| Crystal | System | Method | Remark | ¹⁷O quadrupolar coupling constant C_Q [MHz] | η (EFG) |
|---|---|---|---|---|---|
| a-InGaZnO4 (cooling rate 270 K/ps) | O atom (bonded to 2 Ga and 1 Zn; 3.72 Å from the defect) at an O vacancy (charge +2; the missing O was bonded to 1 Ga and 2 Zn; nearest metals Zn at 2.2 Å, Zn at 2.4 Å, Ga at 2.5 Å, Ga at 2.7 Å and Ga at 2.7 Å) | r2SCAN | such values missed their lab check; a learned potential made the glass; includes a lasting rearrangement of the glass | 4.50 | 0.52 |